DFT results

Within LAK on r2SCAN geometries, an O atom (neighbours Ga at 1.90 Å (which has 4 O), Ga at 1.93 Å (5 O), In at 2.06 Å (4 O); 2.32 Å from the defect) at an O vacancy (charge +2; the missing O was bonded to 1 In, 1 Ga and 1 Zn; nearest metals Ga at 2.1 Å, In at 2.4 Å, Zn at 2.4 Å, Zn at 2.8 Å and In at 3.2 Å) in low-density a-InGaZnO<sub>4</sub> model with ρ = 5.24 g·cm⁻³ (remark: such values missed their lab check; a learned potential made the glass) is found to have a quadrupole coupling C_Q of ¹⁷O of 5.87 MHz and a field-gradient asymmetry η of 0.09.
Within r2SCAN on r2SCAN+rVV10 geometries, a Cl atom (bonded to Si) of intact adsorbed SiCl2 on bare (111)-oriented rhodium surface (coverage 1.01 per nm²) (remark: at best metastable, as a reacted form is lower) is found to have a Bader charge of Cl (ground state) of -0.73 e, a Bader charge of Cl (with the core hole, counting its charge) of -0.06 e and an adsorbate's gain of Bader electrons with the core hole (which overstates the charge transfer) of 0.81.